DFT results

| Crystal | System | Method | Remark | Thermodynamic transition level ε(-1/-2) relative to the 4H-SiC valence band maximum [eV] | EC − E(-1/-2) for 4H-SiC [eV] | E(-1/-2) − EV, with EV of amorphous SiO₂ [eV] | E_CBM(a-SiO₂) − ε(-1/-2) [eV] |
|---|---|---|---|---|---|---|---|
| a Si vacancy near the interface of SiO2 on 4H-SiC(11-20) | 2.2 Å into the 4H-SiC from interface 2, at a site bonded to 4 C | HSE06 hybrid DFT | one site in one model; one charge is only metastable; the defect moves or rebonds away from this site; includes a wider rearrangement of the stack; this method missed its lab check | 3.20 | -0.06 | 5.31 | 2.16 |